Calculated properties

With HSE06 ΔSCF on r2SCAN+rVV10 geometries, we obtain for a surface N atom (bonded to 2 H and Si, and to Hf of the adsorbate; donating an H bond to N; level with the adsorbate-free surface's top heavy atom) beside the adsorbed product of the step Hf-N-H* + SiH2I2 → Hf-N-SiH2I* + HI (earlier: HfCl4 binds at N-H and loses Cl as HCl, then NH3 replaces the grafted group's Cl with NH2, releasing HCl (three times)) on β-Si<sub>3</sub>N<sub>4</sub>(0001) (6.0 NH<sub>2</sub>/nm², 6.0 NH/nm²) (0.67 nm⁻² coverage) (remark: its lab check passed, but had no case like this; the product may have lower forms) a N 1s binding energy (referenced to the vacuum level of the adsorbate-free surface, calibrated to one measured line) of 401.78 eV and a binding energy offset of the nitrogen 1s photoemission peak from the substrate's own peak of 1.34 eV.